Computed values

Ti2N in P42/mnm, Br trapped at a vacancy of N by DFT-r2SCAN (remark: not checked against measurements) -> log10 of the vacancies per host atom needed to trap half of the Br (100 °C) -24.5, log10 of the vacancies per host atom needed to trap half of the Br (400 °C) -13.3, log10 of the vacancies per host atom needed to trap half of the Br (800 °C) -8.1